{"formula": "(101) Mn8Co surface", "sg": "#139", "case": "film thickness 9.4 Å", "xc": "PBEsol", "remark": "doubtful", "average nearest-neighbor distance [angstrom]": 2.376, "separation of the film's two opposite outermost atomic planes [angstrom]": 8.305, "smallest interatomic separation [angstrom]": 2.341}